First-principles data

0.5 ML O(3-fold hollow)/Mo(110)-(2×1), C atom (bonded to 3 H and C; C-C 1.53 Å; one of 3 alike) of intact adsorbed Hf(NEtMe)4, θ = 0.55 nm⁻²
functional: r²SCAN+rVV10
remark: at best metastable, as a reacted form is lower
length of the C–H bond: 1.09 Å
vertical position with respect to the top non-H surface atom prior to adsorption: 3.5 Å

reaction Mn(NH2)(CO)3(g) + e⁻ → Mn(CO)3⁺(g) + NH2(g) + 2e⁻
functional: CCSD(T)//ωB97X-D3(BJ)
remark: not checked against measurements; some of this molecule's thresholds have a large triples correction
thermochemical reaction threshold ΔE(0 K): 10.38 eV

GaN(0001) with three F for every four top Ga atoms, recoil ejection of N from the surface, single trajectory, N bonded to 4 Ga atoms of the slab and 2.34 Å lower than the highest atom, given 11.44 eV of kinetic energy along the outward normal, 1.05 nm² supercell, T = 0 K
functional: r²SCAN molecular dynamics
upward displacement of the N atom at 4.37 fs: 0.54 Å
upward displacement of the N atom at 9.12 fs: 1.07 Å
upward displacement of the N atom at 13.68 fs: 1.51 Å
upward displacement of the N atom at 20.43 fs: 2.04 Å
upward displacement of the N atom at 29.15 fs: 2.56 Å
upward displacement of the N atom at 40.68 fs: 3.04 Å

TaN (space group P-62m), dissolved Re, rich limits set by the pure elements or spontaneous vacancies, ignoring other compounds
functional: RPBE on r²SCAN geometries
remark: not checked against measurements; may not be converged with the cell's size; this route is in doubt
activation energy for interstitial diffusion at equilibrium under Ta-rich conditions, referenced to the most stable site: 8.07 eV
activation energy for interstitial diffusion at equilibrium under N-rich conditions, referenced to the most stable site: 10.04 eV

pristine TiN (100) facet, surface Ti atom (bonded to 5 N, and to Cl of the adsorbate; 0.1 Å below the adsorbate-free surface's top heavy atom; one of 2 alike) beside the adsorbed product of the step TiCl3* → TiCl2* + Cl* (earlier: TiCl4 dissociates at its bond to Cl), θ = 0.86 nm⁻²
functional: RPBE ΔSCF on r²SCAN+rVV10 geometries
remark: its lab check passed, but had no case like this; its calibration, in a metal, may not carry over; the product may have lower forms
Ti 2p3/2 binding energy (referenced to the Fermi level, calibrated to one measured line): 454.84 eV

α-cristobalite SiO2(101) with 4.9 single silanols per nm², reaction O-H* + CrO2Cl2 → O-CrO2Cl* + HCl (first ligand exchange), 1.63 nm² cell
functional: transition-state theory on r²SCAN+rVV10
remark: this method missed its lab check on barriers
log k (base 10, s⁻¹) referenced to the adsorbed state, T = 300 °C: 5.9
log k (base 10, s⁻¹) referenced to the adsorbed state, T = 400 °C: 6.8

aluminum nitride, C incorporated on the Al sublattice (C(Al)), overall spin moment 1 μB when the defect charge is +2, 0 μB when it is +1
functional: r²SCAN
remark: one charge would lose its carrier to a band
offset ΔQ of the potential energy curve minima for charge states +2 and +1: 3.67 amu^½ Å
largest atom displacement on changing charge state, +2/+1: 0.62 Å

hafnium disilicide (space group Cmcm, no. 63), C49 structure, axes c < a < b, in tension along [100], other stresses relaxed
functional: r²SCAN
lowest vibrational frequency of a small supercell strained 7.5% in tension (rigid translations removed, imaginary shown as negative): 2.45 THz
lowest vibrational frequency of a small supercell strained 10% in tension (rigid translations removed, imaginary shown as negative): 0.86 THz

ruthenium (space group P6_3/mmc, no. 194), B atom adsorption on the (0001) surface, unreconstructed, B step (close-packed, triangular microfacet) on vicinal (01-19), mean terrace width 10.5 Å, alternating A and B steps, one B per 8.1 Å of step, B at the step bonded to 1 Ru of the step edge, 1 Ru of the terrace and 2 Ru of the step foot
functional: PBEsol
vertical position with respect to the bulk-terminated step edge (positive upward): -0.65 Å
lateral distance from the unrelaxed step edge (positive towards the lower terrace): 1.77 Å
d_min(B-Ru): 2.01 Å

the product complex of the gas-phase ligand exchange Co(Me-amd)2 + SiH2Cl2 → Co(Me-amd)Cl + SiH2ClN(C(CH3)(NCH3))(CH3), quartet; Me-amd: N,N'-dimethylacetamidinate
functional: PW6B95-D3(BJ)//ωB97X-D3(BJ)
remark: not checked against measurements
H(298 K) − ΣH(free reactants, 298 K): -102.9 kJ/mol

Σ7 (0001) twist grain boundary in hcp Hf
functional: r²SCAN
remark: not checked against measurements
separation work: 3.36 J m-2

SrTiO3 (perovskite, 8 f.u. cell, 1 Bi in place of Sr, 1 Sc in place of Ti), one quasi-random cell, stress-free, space group R3, pseudocubic axes a ≤ b ≤ c
functional: PBEsol
remark: not checked against measurements; omits the quantum motion that keeps real SrTiO3 non-polar; includes local shifts around the defects
polar displacement parallel to a averaged over titanium sites: 0.086 Å
site-averaged Ti polar displacement δb: 0.086 Å
avg. Ti polar shift ∥ c: 0.086 Å

fluorinated monoclinic HfO2(-111), with 18.3 F per nm², one impact of a neutral 25 eV Br atom, incident along the normal, on a line that passes 1.14 Å from F 1.0 Å above the top and 1.30 Å from Hf 0.5 Å below the top, slab at 0 K, depths below the host's highest atom, negative above it
functional: r²SCAN molecular dynamics
remark: one trajectory, not a mean
E_kin of the projectile at 1.2 fs: 25.05 eV
E_kin of the projectile at 9.3 fs: 25.06 eV
E_kin of the projectile at 17.4 fs: 24.73 eV
E_kin of the projectile at 25.6 fs: 22.22 eV
E_kin of the projectile at 34.7 fs: 17.43 eV
E_kin of the projectile at 45.1 fs: 11.82 eV

surface-hydroxylated (0001) α-Al2O3 (areal density of bridging OH = 15.3 nm⁻²), O atom (bonded to W; accepting an H bond from O) of intact adsorbed WOCl4, θ = 0.73 nm⁻²
functional: r²SCAN ΔSCF on r²SCAN+rVV10 geometries
remark: not checked against measurements; a bond of the surface opens; less sure, as electrons probably drifted into a level that the hole pulls down
O 1s binding energy minus that of O bonded to W in gaseous WOCl4: -3.22 eV
final-state term of ΔBE(O 1s) vs. gas-phase WOCl4 (reference O bonded to W): -1.18 eV

ferroelectric lithium tantalate, Ba incorporated on the Ta sublattice (Ba(Ta))
functional: HSE06
shortest Ba–O bond length, q = -3: 2.35 Å
off-center distance of the Ba dopant, charge state -3: 0.39 Å

bare rhodium (111) substrate, band of the skeletal bend at CH bonded to two C and Rh (mixed with the antisymmetric Rh-C stretch of CH bonded to two C and Rh; Rh-C stretch of CH bonded to two C and Rh; the 3rd highest in wavenumber of 3 such; one mode per cell) at the reacting site after the step RuCp2 → Ru(C5H5)* + C5H5*, 1.0 nm² per periodic cell
functional: r²SCAN+rVV10
remark: such values missed their lab check in r2SCAN+rVV10; the product may have lower forms
harmonic frequency ω: 400 cm-1
harmonic wavenumber after deuteration (H → D): 384 cm-1

first activated complex formed when an aqueous OH⁻ ion breaks the silicon–oxygen bond of the SiO2 model compound SiF3-OSi(OH)3, 1 further explicit water, etchant at 1 mol/L, associative path; at this point: Si-O forms and H transfer
functional: ωB97M-V/SMD//B3LYP-D4
Si-O WBO (bond to leaving group): 0.81
IAO partial charge of the central Si: 2.10 e
leaving O atom charge (IAO): -1.03 e
Wiberg bond index of the forming Si–O bond: 0.14

2H-MoS2 (space group P63/mmc), Cl on S's site next to N on S's site, 2H polytype, at the measured lattice, charge -1, Cs symmetry
functional: r²SCAN
⟨d(N–Mo)⟩ over 3 Mo neighbors of the defect N: 1.985 Å
net integrated spin magnetization: 1 μ_B

bare amorphous InGaZnO4, reaction SiH(NMe2)3 → SiH(NMe2)2* + NMe2* (dissociative adsorption), 1.16 nm² cell
functional: r²SCAN+rVV10
remark: not checked against measurements; one patch of a glass that a learned potential made
product energy relative to the isolated reactants: -1.76 eV
reaction energy from the separated reactants to the product, at the best site found: -3.70 eV

3C-silicon carbide (space group F-43m, no. 216), B–H complex (B(C)–H(i)), 3C polytype, charge +1, spin 1/2, about C2v symmetry, nucleus: B with 1 H at 1.18 Å and 4 Si at 2.01 to 2.03 Å, part of the defect and with the most spin
functional: HSE06
remark: probably depends on the cell's size
CQ(¹¹B): -0.99 MHz
asymmetry parameter of the electric-field-gradient (EFG) tensor: 0.60
∫(ρ↑ − ρ↓) dV over the atom's Voronoi cell: 0.239 electrons
Ns↑ − Ns↓ in the atom's PAW sphere: 0.007 electrons
PAW-sphere p spin population of the atom: 0.150 electrons

the gas-phase abstraction Ir(EtCp)(CO)2 + CH3 → Ir(cyclo[C(CHCH3)CHCHCHCH])(CO)2 + CH4
functional: transition-state theory with Eckart tunneling on PW6B95-D3(BJ)//ωB97X-D3(BJ)
remark: not checked against measurements
log10 k at 100 °C (high-pressure limit, k in cm³ molecule⁻¹ s⁻¹): -16.6
log10 k at 200 °C (high-pressure limit, k in cm³ molecule⁻¹ s⁻¹): -16.0
log10 k at 300 °C (high-pressure limit, k in cm³ molecule⁻¹ s⁻¹): -15.5
log10 k at 400 °C (high-pressure limit, k in cm³ molecule⁻¹ s⁻¹): -15.1

aqueous-phase [Sn(HPO4)(OH)3(H2O)2]−, octahedral, singlet, ligand bound by 1 phosphoryl O, protonated at phosphoryl O; ligand, in any protonation state: phosphate
functional: ωB97M-V/SMD//B3LYP-D4 with no outer waters
highest occupied molecular orbital (HOMO) energy: -10.077 eV
energy of the lowest unoccupied molecular orbital (which may be diffuse): 0.356 eV
gas-to-solution transfer energy (continuum solvent model): -330.1 kJ/mol
magnitude of the dipole moment with the center of mass as origin: 6.82 D

a shorted capacitor of polar (Pca21) Hf0.5Zr0.5O2 (111) between Pt(111) electrodes, 6 cation planes thick, ordered alloy, fcc Pt strained to fit the film, abrupt single-domain model, polarization counted from cubic fluorite, with Nb in place of all the outermost cations and 1/2 O added for each outermost cation at its top interface
functional: LDA on r²SCAN+rVV10 geometries
remark: not checked against measurements; an electrode reconstructed; rough, as the potential in the film isn't linear; such voltages were far off in lab checks, mostly with the wrong sign
built-in bias Vbi (TE minus BE electron barrier, D = 0): -0.43 V

Zn3MgSe4 (space group P-43m, no. 215), Pd interstitial (Pd(i)), ordered phase of the alloy
functional: HSE06
remark: a lower state may be missing; a charge may not be stable; this method missed its lab check
maximum stable charge state: 2 e